Task: estimate the rev-vdW-DF2 result for C in place of one Ti atom 2.2 Å below the TiN(100) surface (C relaxes off the site) (remark: metastable, as a structure with a displaced host atom lies over 1 eV lower).
Answer: C–Ti nearest-neighbour distance 2.35 Å